Relaxed structures from a DFT study of interstitial As in MgZn7Se8 (F-43m)

They can include metastable forms and reference structures, such as a clean host or a free molecule. Learned potentials proposed many of the starting structures, and made any amorphous part.

A periodic cell (AsMg8Se64Zn56, charge -1), relaxed in r2SCAN:
129
Lattice="-11.4043 0 11.4043 0 11.4043 11.4043 -11.4043 11.4043 0" pbc="T T T"
Zn -5.678 2.849 2.849
Zn -11.392 8.572 2.844
Zn -8.542 5.71 2.854
Zn -5.55 8.398 2.906
Zn -14.223 11.418 2.854
Zn -8.322 11.125 3.15
Zn -11.411 14.318 3.071
Se -4.257 4.271 4.287
Se -7.101 7.094 4.309
Se -10.004 9.918 4.391
Se -12.852 12.826 4.363
Zn -8.552 2.851 5.713
Zn -5.678 5.678 5.722
Zn -8.525 8.529 5.734
Zn -2.824 8.539 5.719
Zn -14.258 8.558 5.705
Mg -17.107 11.401 5.708
Mg -5.675 11.376 5.715
Zn -14.271 14.257 5.748
Mg -11.419 17.121 5.743
Zn -11.411 11.41 5.766
Zn -8.538 14.258 5.772
Se -7.116 4.28 7.121
Se -4.258 7.118 7.144
Se -9.965 7.192 7.128
Se -7.137 9.933 7.183
Se -12.852 9.982 7.155
Se -9.969 12.826 7.18
Se -15.664 12.864 7.174
Se -12.866 15.649 7.195
Zn -8.529 5.782 8.469
Zn -5.678 8.544 8.578
Zn -17.112 8.564 8.56
Zn -11.406 8.563 8.553
Zn -19.958 11.42 8.593
Zn -14.278 11.416 8.574
Zn -8.532 11.389 8.58
Zn -17.124 14.245 8.562
Zn -11.406 14.263 8.589
Zn -14.254 17.104 8.592
Se -9.998 4.433 9.798
Se -7.147 7.161 9.95
Se -12.841 7.15 9.956
Se -9.937 9.935 9.961
Se -15.703 10.002 9.985
Se -4.262 9.975 9.983
Se -7.109 12.823 9.996
Se -18.549 12.898 9.981
Se -12.869 12.865 9.97
Se -15.653 15.644 9.958
Se -9.968 15.686 9.998
Se -12.824 18.53 9.991
Zn -14.181 2.843 11.391
Zn -8.665 3.036 11.377
Zn -11.422 5.694 11.376
Zn -8.545 8.538 11.421
Zn -19.946 8.605 11.413
Zn -14.255 8.577 11.38
Zn -17.189 11.404 11.433
Mg -11.399 11.403 11.411
Zn -5.676 11.401 11.424
Zn -14.271 14.259 11.428
Zn -8.539 14.257 11.415
Mg -17.104 17.103 11.42
Zn -11.396 17.119 11.427
Zn -14.232 19.974 11.426
As -10.65 2.215 12.415
Se -20.508 11.792 12.498
Se -12.881 4.351 12.836
Se -15.583 7.106 12.822
Se -9.974 7.108 12.831
Se -7.119 9.974 12.841
Se -15.694 12.814 12.838
Se -4.244 12.835 12.832
Se -12.832 15.684 12.845
Se -9.963 18.546 12.84
Se -18.31 9.744 12.887
Se -12.856 9.941 12.867
Se -9.94 12.864 12.869
Se -7.146 15.649 12.87
Se -18.557 15.655 12.879
Se -15.643 18.575 12.863
Se -12.843 21.367 12.87
Zn -17.123 14.237 14.248
Zn -14.249 5.709 14.261
Zn -11.391 8.543 14.252
Zn -14.254 11.401 14.255
Zn -8.544 11.406 14.265
Zn -11.402 14.259 14.265
Zn -19.951 17.096 14.268
Zn -14.264 17.117 14.265
Zn -17.095 19.96 14.27
Se -7.149 12.869 15.649
Se -9.937 15.651 15.649
Se -12.864 18.574 15.646
Se -15.637 21.363 15.648
Se -12.851 7.157 15.655
Se -15.61 9.921 15.668
Se -9.973 9.976 15.682
Se -12.829 12.827 15.683
Se -18.535 12.872 15.727
Se -15.697 15.681 15.67
Se -18.526 18.542 15.689
Se -21.302 15.702 15.766
Zn -11.392 11.411 17.117
Zn -14.265 14.265 17.094
Zn -17.106 17.113 17.111
Mg -11.41 17.106 17.1
Zn -19.948 19.968 17.119
Se -12.825 9.965 18.518
Se -9.974 12.835 18.535
Se -15.664 12.871 18.535
Se -12.885 15.657 18.539
Se -15.686 18.541 18.531
Se -18.506 15.682 18.563
Se -21.327 18.548 18.555
Se -18.567 21.361 18.574
Zn -11.404 8.519 19.916
Zn -14.286 11.398 19.902
Zn -17.082 14.248 19.971
Zn -11.424 14.268 19.956
Zn -19.942 17.114 19.966
Zn -14.262 17.109 19.95
Se -12.917 12.82 21.247
Se -15.631 15.635 21.347
Se -18.564 18.567 21.349
Se -21.375 21.281 21.262
Mg -11.396 11.41 22.762
Mg -17.1 17.099 22.788

A periodic cell (AsMg8Se64Zn56, charge +1), relaxed in r2SCAN:
129
Lattice="-11.4043 0 11.4043 0 11.4043 11.4043 -11.4043 11.4043 0" pbc="T T T"
Zn -2.87 2.86 0.009
Zn -8.536 5.717 2.845
Zn -2.875 5.732 2.865
Se -12.786 12.796 4.219
Se -4.282 4.267 4.291
Se -7.119 7.122 4.303
Se -9.968 9.971 4.262
Zn -2.709 2.889 5.578
Zn -5.671 5.709 5.711
Zn -8.556 8.571 5.706
Zn -11.379 11.402 5.697
Mg -5.708 11.405 5.706
Se -7.434 4.375 7.041
Se -15.328 12.683 6.983
Se -4.269 7.124 7.148
Se -10.036 7.223 7.117
Se -12.789 9.924 7.094
Se -9.966 12.825 7.126
Se -12.793 15.654 7.124
Se -7.161 9.944 7.162
Zn -2.628 5.868 8.471
Zn -15.904 14.26 8.546
Zn -14.276 5.715 8.559
Zn -8.75 5.843 8.603
Zn -11.425 8.566 8.585
Zn -5.722 8.565 8.57
Zn -14.111 11.284 8.597
Zn -8.553 11.401 8.561
Zn -2.874 11.406 8.552
Zn -11.37 14.253 8.558
Zn -5.711 14.263 8.557
As -6.63 3.488 9.191
Se -7.188 7.158 9.936
Se -10.083 4.31 10.006
Se -12.875 7.154 9.993
Se -9.931 9.928 9.954
Se -15.688 9.997 9.969
Se -4.291 9.974 9.982
Se -12.796 12.825 9.967
Se -7.135 12.832 9.984
Se -9.971 15.686 9.988
Se -12.733 18.621 10.005
Se -18.848 12.737 10.067
Se -15.126 15.862 10.144
Mg -5.731 5.593 11.293
Zn -11.481 5.742 11.445
Zn -8.551 8.544 11.427
Zn -2.889 8.536 11.41
Zn -19.938 8.565 11.402
Zn -14.281 8.572 11.429
Zn -17.081 11.425 11.397
Mg -11.359 11.365 11.44
Zn -5.719 11.405 11.407
Mg -0.042 11.389 11.404
Zn -8.554 14.258 11.416
Zn -11.372 17.121 11.421
Mg -5.704 17.105 11.405
Zn -8.745 2.903 11.527
Zn -14.043 14.189 11.563
Se -9.994 7.126 12.839
Se -18.522 10.01 12.82
Se -7.131 9.966 12.837
Se -4.292 12.828 12.837
Se -15.681 12.857 12.815
Se -15.711 18.512 12.805
Se -9.951 18.555 12.842
Se -12.876 4.291 12.855
Se -15.672 7.171 12.87
Se -12.873 9.945 12.872
Se -21.437 12.83 12.92
Se -9.93 12.854 12.883
Se -18.586 15.631 12.856
Se -12.741 15.709 12.923
Se -7.157 15.651 12.87
Se -12.891 21.325 12.859
Zn -8.549 5.714 14.247
Zn -14.274 11.397 14.247
Zn -2.871 11.385 14.24
Zn -14.299 17.12 14.232
Zn -17.103 19.931 14.23
Zn -11.422 2.889 14.262
Zn -11.421 8.545 14.255
Zn -17.113 8.568 14.259
Zn -19.959 11.42 14.262
Zn -8.556 11.376 14.258
Zn -11.376 14.228 14.291
Zn -17.125 14.272 14.267
Zn -5.713 14.253 14.252
Zn -11.417 19.962 14.257
Se -15.658 9.949 15.648
Se -18.563 12.864 15.648
Se -21.333 15.652 15.636
Se -9.954 15.671 15.637
Se -12.893 18.564 15.62
Se -15.669 21.337 15.638
Se -12.871 7.159 15.656
Se -9.997 9.966 15.676
Se -12.861 12.825 15.667
Se -7.167 12.85 15.652
Se -15.695 15.684 15.674
Se -18.531 18.529 15.669
Zn -8.681 14.155 17.022
Mg -11.358 5.726 17.077
Zn -8.554 8.548 17.077
Zn -14.269 8.553 17.09
Zn -11.467 11.369 17.071
Mg -5.715 11.398 17.103
Zn -19.953 14.263 17.104
Zn -14.28 14.255 17.101
Zn -17.119 17.109 17.105
Mg -11.449 17.104 17.085
Zn -14.275 19.942 17.087
Se -12.86 9.968 18.53
Se -10.071 12.812 18.511
Se -18.537 15.686 18.535
Se -15.696 18.538 18.532
Se -15.663 12.865 18.566
Se -12.898 15.656 18.558
Se -21.334 18.579 18.559
Se -18.571 21.346 18.551
Zn -8.676 11.328 19.848
Zn -11.372 8.594 19.929
Zn -11.465 14.27 19.967
Zn -19.957 17.118 19.959
Zn -17.116 19.955 19.954
Se -12.893 12.859 21.358
Se -15.657 15.651 21.354
Se -18.56 18.571 21.353
Se -21.36 21.348 21.366

A periodic cell (AsMg8Se64Zn56, charge +1), relaxed in r2SCAN:
129
Lattice="-11.4043 0 11.4043 0 11.4043 11.4043 -11.4043 11.4043 0" pbc="T T T"
Zn -5.698 8.516 2.892
Se -7.596 7.335 4.09
Se -3.944 4.144 4.168
Se -10.068 10.063 4.245
Se -12.81 12.82 4.258
As -4.699 6.328 5.047
Zn -6.818 5.691 5.706
Zn -14.257 8.559 5.698
Zn -11.434 11.434 5.728
Zn -8.758 8.706 5.763
Zn -14.12 14.162 5.806
Se -7.167 9.934 7.139
Se -12.85 9.992 7.136
Se -9.957 12.823 7.125
Se -10.008 7.172 7.19
Se -3.975 7.234 7.234
Se -15.649 12.866 7.161
Se -12.777 15.635 7.176
Se -7.409 4.117 7.291
Zn -17.1 8.554 8.549
Zn -5.733 8.558 8.546
Zn -14.258 5.708 8.551
Zn -11.446 8.583 8.584
Zn -19.945 11.394 8.559
Zn -14.261 11.404 8.574
Zn -8.542 11.409 8.559
Zn -17.076 14.236 8.574
Zn -11.353 14.227 8.584
Zn -14.132 17.015 8.635
Zn -8.686 5.735 8.66
Se -7.155 7.147 9.925
Se -9.937 9.952 9.939
Se -4.283 9.968 9.948
Se -12.857 12.862 9.947
Se -15.648 15.649 9.941
Se -10.023 4.248 10.02
Se -12.851 7.137 9.991
Se -15.688 9.98 9.983
Se -18.524 12.828 9.98
Se -7.118 12.836 9.975
Se -9.956 15.682 9.986
Se -12.814 18.55 9.985
Mg -11.402 0.002 11.401
Zn -11.389 5.738 11.389
Zn -19.939 8.565 11.397
Zn -14.269 8.569 11.411
Zn -8.531 8.577 11.387
Zn -2.867 8.558 11.405
Zn -17.111 11.396 11.415
Mg -11.399 11.402 11.404
Zn -5.698 11.414 11.394
Zn -14.26 14.239 11.405
Zn -19.945 14.251 11.416
Zn -8.54 14.253 11.406
Mg -17.104 17.107 11.41
Zn -11.433 17.081 11.375
Se -10.064 18.559 12.745
Se -12.756 4.251 12.764
Se -9.942 7.14 12.803
Se -18.516 9.962 12.847
Se -7.109 9.989 12.82
Se -15.687 12.827 12.827
Se -4.282 12.857 12.837
Se -12.849 15.674 12.817
Se -12.89 21.367 12.845
Se -15.642 7.145 12.872
Se -12.862 9.948 12.86
Se -21.338 12.855 12.856
Se -9.939 12.868 12.857
Se -18.558 15.649 12.859
Se -7.162 15.671 12.882
Se -15.652 18.568 12.858
Zn -14.066 5.755 14.126
Zn -8.746 17.056 14.115
Zn -8.542 5.71 14.246
Zn -11.331 8.6 14.211
Zn -19.94 11.415 14.246
Zn -14.268 11.402 14.239
Zn -8.529 11.425 14.235
Zn -11.444 14.226 14.227
Zn -22.777 14.256 14.247
Zn -11.436 19.975 14.236
Zn -5.703 8.556 14.255
Zn -2.865 11.405 14.252
Zn -17.1 14.263 14.256
Zn -5.722 14.265 14.255
Zn -14.258 17.114 14.252
Se -12.759 7.197 15.613
Se -18.558 12.865 15.645
Se -21.333 15.647 15.634
Se -10.004 15.62 15.635
Se -12.866 18.574 15.639
Se -15.65 21.355 15.645
Se -15.639 9.939 15.66
Se -9.941 10.006 15.67
Se -12.85 12.818 15.672
Se -7.152 12.887 15.663
Se -15.676 15.685 15.677
Se -18.531 18.537 15.676
Zn -8.543 8.563 17.102
Zn -14.07 8.684 17.053
Mg -17.103 11.413 17.1
Zn -11.39 11.42 17.072
Zn -8.684 14.153 17.076
Zn -19.947 14.262 17.099
Zn -14.26 14.26 17.103
Mg -22.762 17.118 17.092
Zn -17.104 17.114 17.101
Mg -11.434 17.108 17.104
Mg -17.103 22.802 17.105
Se -18.532 15.688 18.527
Se -15.675 18.535 18.528
Se -12.758 10.042 18.559
Se -10.023 12.787 18.559
Se -15.653 12.867 18.56
Se -12.872 15.646 18.568
Se -21.335 18.577 18.565
Se -18.557 21.354 18.565
Zn -17.109 14.268 19.947
Zn -14.261 11.427 19.95
Zn -11.433 14.254 19.961
Zn -19.948 17.117 19.954
Zn -22.778 19.966 19.959
Se -15.651 15.651 21.345
Se -12.875 12.856 21.356
Se -18.556 18.568 21.35
Se -21.336 21.355 21.357
Zn -14.259 14.265 22.789
Mg -17.102 17.11 22.798

A periodic cell (AsMg4Se32Zn28, charge +1), relaxed in r2SCAN with forces of up to 0.26 eV/Å left:
65
Lattice="0 11.4043 0 -11.4043 0 0 0 0 11.4043" pbc="T T T"
Zn -8.56 2.839 0
Zn -5.748 0.05 0.082
Zn -2.955 2.947 0.132
Zn -2.813 8.402 0.139
Mg -11.336 11.337 0.093
Se -7.184 4.245 1.44
Se -1.405 4.303 1.436
Se -9.97 7.121 1.403
Se -7.144 9.958 1.417
Se -4.294 1.428 1.483
Se -9.921 1.456 1.466
Se -4.291 7.098 1.492
Se -1.456 9.907 1.505
Zn -11.386 2.843 2.828
Zn -8.583 5.681 2.842
Zn -2.825 5.709 2.817
Zn -5.739 8.523 2.844
Zn -8.568 11.389 2.815
Zn -5.744 2.88 2.858
Zn -11.37 8.521 2.865
Zn -2.851 11.375 2.872
Se -7.252 1.491 4.178
Se -9.965 4.233 4.241
Se -4.302 4.36 4.195
Se -1.429 7.1 4.203
Se -4.261 9.909 4.228
Se -9.925 9.95 4.249
Se -1.415 1.419 4.259
Se -7.157 7.116 4.265
Zn -2.808 2.991 5.521
Mg -5.864 11.332 5.533
Zn -2.896 8.421 5.594
Zn -11.348 11.378 5.634
Zn -8.593 2.848 5.71
Zn -5.739 5.702 5.686
Mg -0.005 5.673 5.72
Zn -8.55 8.523 5.72
Se -4.619 1.797 6.726
Se -1.291 9.745 6.875
Se -9.998 1.393 7.132
Se -7.187 4.314 7.113
Se -4.276 7.091 7.116
Se -1.476 4.192 7.17
Se -9.923 7.117 7.155
Se -7.153 9.938 7.171
Zn -3.148 0.396 7.646
Zn -5.698 8.514 8.511
Zn -11.366 2.85 8.556
Zn -5.822 2.923 8.587
Zn -8.544 5.725 8.571
Zn -2.855 5.672 8.557
Zn -11.372 8.464 8.55
Zn -8.564 11.379 8.561
As -2.157 10.816 9.392
Se -4.264 4.217 9.929
Se -7.139 7.174 9.938
Se -9.954 9.921 9.926
Se -7.13 1.407 9.973
Se -9.949 4.279 9.969
Se -1.429 7.089 9.978
Se -4.352 9.833 10.201
Se -1.304 1.67 10.272
Zn -11.378 5.684 11.392
Mg -5.722 5.684 11.387
Zn -8.556 8.537 11.382

A periodic cell (AsMg8Se64Zn56, charge +3), relaxed in r2SCAN:
129
Lattice="-11.4043 0 11.4043 0 11.4043 11.4043 -11.4043 11.4043 0" pbc="T T T"
Mg -5.734 5.743 0.016
Zn -8.481 8.492 0.106
Zn -0.054 2.851 2.846
Zn -8.56 5.691 2.879
Zn -2.872 5.731 2.873
Zn -5.677 8.53 2.875
Zn -8.491 11.295 2.905
Zn -5.86 2.994 3.002
Zn -11.304 8.425 2.977
Zn -14.324 11.46 3.041
Se -4.272 4.28 4.296
Se -7.133 7.123 4.28
Se -9.994 9.97 4.299
Se -12.818 12.836 4.306
Zn -8.567 2.857 5.711
Zn -5.726 5.699 5.709
Zn -8.56 8.525 5.715
Zn -2.869 8.538 5.68
Zn -14.27 8.562 5.732
Mg -17.118 11.404 5.733
Mg -5.736 11.387 5.655
Zn -8.584 14.248 5.69
Zn -14.265 14.264 5.738
Mg -11.394 17.1 5.704
Zn -11.421 11.388 5.755
Se -7.138 4.27 7.135
Se -4.272 7.112 7.125
Se -12.85 9.972 7.144
Se -7.189 9.958 7.15
Se -9.998 12.833 7.129
Se -9.961 7.145 7.162
Se -15.641 12.856 7.162
Se -12.861 15.651 7.162
Zn -11.304 2.983 8.424
Zn -5.85 8.413 8.416
Zn -8.467 0.085 8.523
Zn -5.669 2.878 8.528
Zn -8.565 5.698 8.547
Zn -14.277 5.758 8.539
Zn -11.413 8.544 8.548
Zn -5.767 14.279 8.529
Zn -14.266 17.078 8.547
Zn -17.104 8.582 8.58
Zn -0.04 8.56 8.556
Zn -14.254 11.419 8.573
Zn -8.604 11.399 8.551
Zn -11.424 14.255 8.558
Zn -8.583 17.118 8.559
Se -9.968 9.939 9.94
Se -9.99 4.273 9.996
Se -12.846 7.133 9.979
Se -7.183 7.141 9.966
Se -15.67 9.978 9.99
Se -4.327 9.962 9.951
Se -18.471 12.83 9.978
Se -12.862 12.86 9.95
Se -7.181 12.851 9.956
Se -15.638 15.644 9.951
Se -9.998 15.681 9.976
Se -12.817 18.508 9.971
Zn -8.472 2.88 11.316
Zn -14.345 3.072 11.417
Zn -11.417 5.741 11.401
Zn -14.252 8.562 11.421
Zn -8.601 8.551 11.395
As -22.668 11.4 11.382
Zn -17.062 11.393 11.419
Mg -11.419 11.394 11.409
Zn -5.905 11.41 11.407
Mg -2.875 11.426 11.389
Zn -14.251 14.239 11.395
Zn -8.607 14.257 11.411
Mg -17.12 17.07 11.399
Zn -11.421 17.057 11.421
Zn -14.316 19.779 11.352
Se -12.838 4.296 12.839
Se -9.997 7.128 12.836
Se -18.49 9.961 12.845
Se -7.183 9.96 12.848
Se -15.668 12.82 12.832
Se -12.848 15.666 12.837
Se -9.992 18.508 12.836
Se -15.646 7.158 12.865
Se -12.868 9.94 12.871
Se -21.281 12.825 12.851
Se -9.971 12.864 12.866
Se -4.33 12.857 12.852
Se -18.589 15.629 12.869
Se -7.191 15.656 12.85
Se -15.689 18.55 12.88
Se -12.924 21.291 12.931
Zn -8.574 5.703 14.248
Zn -17.103 14.232 14.23
Zn -14.273 17.079 14.245
Zn -5.751 8.548 14.258
Zn -11.426 8.551 14.262
Zn -14.25 11.394 14.251
Zn -8.603 11.414 14.259
Zn -11.413 14.258 14.263
Se -15.643 9.943 15.649
Se -18.597 12.866 15.623
Se -21.372 15.617 15.609
Se -12.911 18.564 15.646
Se -12.863 7.151 15.662
Se -9.997 9.973 15.683
Se -12.844 12.829 15.679
Se -7.187 12.84 15.67
Se -9.958 15.641 15.659
Se -15.719 15.685 15.662
Se -18.566 18.531 15.68
Se -15.689 21.324 15.662
Zn -8.574 8.562 17.109
Zn -11.418 11.407 17.074
Zn -14.279 14.269 17.054
Zn -17.134 17.114 17.103
Mg -11.426 17.104 17.102
Se -12.836 9.973 18.523
Se -9.99 12.811 18.538
Se -15.724 12.903 18.508
Se -18.583 15.696 18.513
Se -15.718 18.551 18.528
Se -12.913 15.657 18.554
Se -21.371 18.597 18.589
Se -18.583 21.342 18.58
Zn -14.332 11.409 19.751
Se -12.994 12.987 21.248
Se -15.724 15.704 21.305
Se -18.59 18.581 21.343
Se -21.245 21.338 21.371

A periodic cell (AsMg8Se64Zn56, charge +3), relaxed in r2SCAN:
129
Lattice="-11.4043 0 11.4043 0 11.4043 11.4043 -11.4043 11.4043 0" pbc="T T T"
Zn -8.575 8.567 0.02
Zn -0.185 2.739 2.717
Zn -2.923 5.718 2.84
Zn -11.377 8.583 2.823
Zn -8.573 11.393 2.844
Zn -5.741 8.553 2.851
Se -4.31 4.281 4.268
Se -7.151 7.13 4.271
Se -9.981 9.986 4.274
Se -12.868 12.829 4.293
Zn -14.139 8.633 5.609
Mg -5.718 0.031 5.696
Zn -8.558 2.865 5.695
Zn -2.916 2.862 5.697
Mg -11.37 5.7 5.698
Zn -5.738 5.706 5.696
Mg -0.214 5.708 5.695
Zn -8.561 8.552 5.699
Zn -2.922 8.564 5.688
Zn -11.434 11.372 5.68
Mg -5.725 11.386 5.699
Zn -8.679 14.04 5.698
Se -7.146 4.276 7.125
Se -4.31 7.132 7.119
Se -12.839 9.983 7.144
Se -9.947 7.166 7.158
Se -7.178 9.947 7.156
Se -10.073 12.765 7.169
Se -15.674 12.863 7.165
Se -12.926 15.621 7.185
Zn -5.731 2.859 8.544
Zn -8.558 5.709 8.539
Zn -2.916 5.708 8.542
Zn -11.399 8.544 8.543
Zn -5.723 8.559 8.545
Zn -14.289 11.413 8.547
Zn -8.574 11.368 8.548
Zn -8.577 0.035 8.56
Zn -11.388 2.837 8.568
Zn -14.179 5.645 8.585
Zn -17.149 8.579 8.578
Zn -2.875 11.426 8.562
Zn -11.475 14.239 8.57
Zn -0.2 8.705 8.689
Zn -5.623 14.13 8.678
Zn -8.69 17.12 8.778
Se -7.171 7.161 9.936
Se -9.965 9.935 9.948
Se -15.671 15.638 9.942
Se -9.982 4.281 9.974
Se -12.842 7.135 9.977
Se -15.701 9.967 9.968
Se -4.299 9.99 9.967
Se -18.548 12.828 9.98
Se -12.901 12.841 9.957
Se -7.177 12.816 9.988
Se -10.075 15.635 10.043
Se -12.871 18.514 9.982
Mg -11.411 0.008 11.402
Zn -8.577 2.844 11.375
Zn -11.422 5.687 11.377
Mg -5.717 5.702 11.369
Zn -14.282 8.549 11.405
Zn -8.564 8.54 11.368
Zn -2.86 8.591 11.383
Zn -17.13 11.403 11.4
Mg -11.419 11.398 11.401
Zn -5.718 11.407 11.396
Zn -2.874 14.246 11.385
Zn -14.284 14.252 11.389
Zn -8.575 14.258 11.441
Zn -11.434 17.128 11.437
Mg -5.728 17.106 11.421
Se -12.879 4.305 12.811
Se -10.018 7.146 12.815
Se -15.687 7.176 12.849
Se -12.892 9.947 12.847
Se -18.555 9.988 12.824
Se -7.17 9.981 12.823
Se -15.699 12.83 12.831
Se -4.3 12.837 12.814
Se -18.563 15.632 12.844
Se -12.836 15.659 12.814
Se -9.982 18.534 12.823
Se -15.643 18.557 12.83
Se -21.359 12.881 12.873
Se -9.968 12.852 12.865
Se -7.18 15.648 12.86
Se -12.871 21.357 12.855
Zn -8.629 5.647 14.085
Zn -5.537 8.734 14.072
Zn -11.461 8.566 14.241
Zn -14.281 11.391 14.246
Zn -2.855 11.43 14.217
Zn -17.134 14.233 14.229
Zn -5.722 14.261 14.247
Zn -14.134 17.195 14.168
Zn -8.564 11.441 14.264
Zn -11.401 14.262 14.257
Zn -8.562 17.11 14.256
Se -12.932 7.193 15.613
Se -15.684 9.955 15.629
Se -18.577 12.868 15.644
Se -7.172 12.87 15.644
Se -9.948 15.643 15.635
Se -15.526 15.669 15.58
Se -12.806 18.579 15.63
Se -10.019 9.992 15.656
Se -12.839 12.816 15.66
Se -21.393 15.663 15.672
Se -18.558 18.527 15.693
Se -15.64 21.38 15.652
Zn -11.422 11.43 17.119
Zn -14.173 14.21 17.148
As -16.932 17.047 17.145
Zn -8.643 8.733 17.171
Zn -20 17.069 17.156
Se -12.88 9.997 18.503
Se -9.984 12.832 18.524
Se -15.667 12.876 18.538
Se -15.558 18.609 18.529
Se -12.831 15.642 18.561
Se -21.401 18.543 18.552
Se -18.565 21.371 18.579
Se -18.793 15.544 18.688
Se -12.873 12.867 21.345
Se -15.667 15.671 21.337
Se -21.357 21.346 21.336
Se -18.583 18.571 21.353

A periodic cell (AsMg4Se32Zn28, charge +3), relaxed in r2SCAN with forces of up to 0.10 eV/Å left:
65
Lattice="0 11.4043 0 -11.4043 0 0 0 0 11.4043" pbc="T T T"
Se -4.163 1.328 1.316
Se -10.063 7.226 1.329
Se -9.96 1.45 1.445
Se -1.427 4.28 1.436
Se -4.232 7.178 1.433
Se -1.45 9.949 1.448
Se -7.124 9.979 1.435
Se -7.165 4.235 1.51
Zn -5.503 2.679 2.666
Zn -8.718 5.89 2.701
Zn -0.038 2.796 2.798
Zn -2.837 5.762 2.796
Zn -5.65 8.568 2.805
Zn -8.619 11.362 2.786
Zn -0.042 8.584 2.868
Zn -2.814 11.356 2.869
Se -7.171 1.517 4.224
Se -9.893 4.228 4.227
Se -1.46 7.145 4.243
Se -4.259 9.948 4.244
Se -1.429 1.439 4.278
As -7.105 4.248 4.274
Se -4.308 4.276 4.273
Se -7.125 7.107 4.274
Se -9.966 9.978 4.278
Mg -5.674 0.005 5.721
Mg -11.401 5.726 5.716
Zn -2.818 8.588 5.673
Zn -0.043 11.363 5.683
Zn -2.825 2.796 5.768
Zn -8.601 8.578 5.761
Zn -8.737 2.682 5.899
Zn -5.552 5.88 5.87
Se -7.125 4.277 7.091
Se -1.453 4.252 7.139
Se -7.152 9.953 7.14
Se -1.429 9.974 7.13
Se -10.083 1.32 7.236
Se -4.234 1.438 7.172
Se -9.965 7.169 7.165
Se -4.18 7.223 7.212
Zn -5.645 2.8 8.577
Zn -0.048 2.875 8.588
Zn -2.816 5.683 8.585
Zn -8.61 5.762 8.577
Zn -5.721 8.588 8.584
Zn -0.014 8.562 8.563
Zn -8.529 11.354 8.59
Zn -2.84 11.388 8.565
Se -1.462 1.454 9.941
Se -4.257 4.25 9.943
Se -7.154 7.146 9.941
Se -9.949 9.938 9.944
Se -7.127 1.439 9.972
Se -9.964 4.276 9.974
Se -1.424 7.134 9.974
Se -4.268 9.978 9.973
Zn -8.606 2.795 11.37
Zn -2.814 2.88 11.356
Mg -5.673 5.731 11.401
Zn -0.036 5.688 11.368
Zn -8.526 8.585 11.361
Zn -2.834 8.569 11.389
Zn -5.718 11.365 11.363
Mg -0.008 11.394 11.383

A periodic cell (AsMg8Se64Zn56, atomic moments summing to 0.6 μB), relaxed in r2SCAN:
129
Lattice="-11.4043 0 11.4043 0 11.4043 11.4043 -11.4043 11.4043 0" pbc="T T T"
Zn -5.684 2.83 2.856
Zn -14.231 11.396 2.866
Se -7.081 6.906 4.058
Se -4.23 4.243 4.245
Se -9.965 9.941 4.242
Se -12.792 12.813 4.269
Zn -8.558 8.284 5.425
Zn -8.556 2.857 5.707
Zn -5.663 5.653 5.667
Mg -0.005 5.704 5.699
Zn -2.864 8.524 5.71
Zn -14.245 8.558 5.71
Mg -17.108 11.399 5.707
Zn -11.353 11.411 5.725
Zn -14.243 14.22 5.684
Zn -8.584 14.27 5.711
As -6.703 9.064 6.793
Se -7.893 11.041 6.829
Se -7.117 4.28 7.119
Se -4.192 7.012 7.133
Se -9.933 7.162 7.136
Se -12.818 9.997 7.125
Se -12.899 15.667 7.133
Se -15.648 12.861 7.157
Se -10.166 13.027 7.184
Zn -14.238 5.722 8.545
Zn -8.527 5.727 8.534
Zn -11.374 8.589 8.518
Zn -11.4 2.862 8.551
Zn -5.701 2.855 8.551
Zn -17.108 8.556 8.555
Zn -0.01 8.553 8.556
Zn -14.255 11.419 8.554
Zn -5.711 14.27 8.559
Zn -11.539 14.376 8.642
Zn -14.223 17.06 8.589
Zn -8.57 17.112 8.567
Zn -5.521 8.449 8.744
Zn -8.78 11.755 8.889
Se -12.798 7.151 9.948
Se -9.966 4.291 9.954
Se -7.167 7.151 10
Se -15.678 9.983 9.969
Se -9.963 9.96 9.996
Se -4.234 10.008 10.046
Se -18.534 12.831 9.971
Se -12.895 12.864 9.987
Se -15.654 15.632 9.965
Se -10.002 15.709 10.015
Se -12.837 18.533 9.992
Se -7.089 12.923 10.113
Zn -14.243 2.862 11.389
Zn -8.561 2.859 11.387
Zn -11.386 5.722 11.38
Zn -14.235 8.561 11.373
Zn -8.543 8.574 11.443
Zn -17.111 11.406 11.397
Mg -11.442 11.403 11.445
Mg -0.002 11.402 11.399
Zn -14.278 14.254 11.44
Mg -17.092 17.101 11.422
Zn -11.43 17.127 11.431
Zn -14.24 19.947 11.441
Zn -8.559 19.952 11.398
Zn -5.697 11.408 11.47
Zn -8.6 14.285 11.455
Se -12.808 4.284 12.803
Se -9.989 7.148 12.836
Se -15.617 7.153 12.82
Se -18.533 9.969 12.819
Se -15.703 12.828 12.84
Se -4.237 12.829 12.844
Se -21.35 12.865 12.844
Se -7.124 15.601 12.83
Se -18.597 15.685 12.838
Se -9.987 18.523 12.822
Se -12.891 9.943 12.883
Se -7.131 9.988 12.871
Se -9.98 12.864 12.89
Se -12.854 15.685 12.853
Se -15.654 18.568 12.884
Se -12.851 21.347 12.868
Zn -8.601 16.98 14.145
Zn -11.396 2.86 14.235
Zn -14.236 5.707 14.227
Zn -17.107 8.517 14.204
Zn -19.948 11.416 14.242
Zn -17.113 14.328 14.203
Zn -8.57 5.725 14.261
Zn -11.417 8.563 14.267
Zn -14.295 11.39 14.267
Zn -8.575 11.426 14.279
Zn -11.456 14.245 14.276
Zn -14.263 17.119 14.284
Zn -17.105 19.958 14.283
Zn -11.407 19.954 14.251
Se -12.866 7.158 15.643
Se -18.577 12.968 15.552
Se -9.97 15.622 15.646
Se -21.362 15.662 15.634
Se -15.684 9.914 15.651
Se -9.994 9.985 15.695
Se -12.874 12.816 15.698
Se -7.16 12.865 15.659
Se -15.694 15.696 15.692
Se -18.545 18.539 15.696
Se -12.859 18.566 15.661
Se -15.639 21.353 15.659
Mg -17.102 11.517 17.026
Zn -8.57 8.563 17.12
Zn -11.426 11.413 17.118
Zn -14.281 14.267 17.123
Zn -17.122 17.114 17.123
Mg -11.406 17.099 17.111
Se -12.848 9.965 18.533
Se -9.982 12.829 18.533
Se -18.551 15.678 18.547
Se -15.68 18.539 18.533
Se -15.656 12.864 18.584
Se -12.866 15.646 18.561
Se -21.362 18.562 18.571
Se -18.57 21.35 18.569
Zn -14.247 11.41 19.951
Zn -8.56 11.405 19.959
Se -12.855 12.864 21.343
Se -15.629 15.657 21.336
Se -18.566 18.562 21.35
Se -21.356 21.343 21.347
Mg -17.097 17.102 22.795
